Computed values

Pb3O4 (space group Pbam), -0.75% biaxial strain in the (100) plane by r²SCAN => longest distance from O to its first shell of neighbours 2.531 Å, strain normal to the (100) plane 0.395 %
CsKWO2F4 (space group Cm), -1.5% biaxial strain in the (001) plane by r²SCAN => longest distance from O to its first shell of neighbours 1.805 Å, strain normal to the (001) plane 0.973 %
fergusonite LuNbO4 (space group C2/c), +2% biaxial strain in the (001) plane by HSE06 => longest distance from O to its first shell of neighbours 1.886 Å, strain normal to the (001) plane -1.923 %
AuO2F6 (space group P-1) by r2SCAN+D3(BJ) => longest distance from O to its first shell of neighbours 1.135 Å
Ba3SiO (space group Imma) by r²SCAN => longest distance from O to its first shell of neighbours 2.760 Å
In2O3 (space group Pbcn), -1.5% uniaxial strain along [010] by r²SCAN => longest distance from O to its first shell of neighbours 2.314 Å, mean transverse strain 0.493 %
Ag4S3O3 (space group P1), at 2.5 GPa by r²SCAN => longest distance from O to its first shell of neighbours 2.111 Å, change in volume -4.810 %
zirconium molybdate (space group Pmn21) by r²SCAN => longest distance from O to its first shell of neighbours 2.051 Å
mercurous nitrite (space group P21/c), at 3 GPa by r2SCAN+D3(BJ) => longest distance from O to its first shell of neighbours 1.275 Å, change in volume -16.02 %
Cd2HfO4 (space group C2/m), +2.25% biaxial strain in the (001) plane by HSE06 (remark: doubtful: two programs disagree under PBEsol) => longest distance from O to its first shell of neighbours 2.245 Å
MgZnO2 (space group Cmmm), -0.75% biaxial strain in the (001) plane by r²SCAN => longest distance from O to its first shell of neighbours 2.007 Å, strain normal to the (001) plane 0.755 %
LuMoO4Br (space group P-1), +1.6% uniaxial strain along [001] by HSE06 => longest distance from O to its first shell of neighbours 1.811 Å, mean transverse strain -0.344 %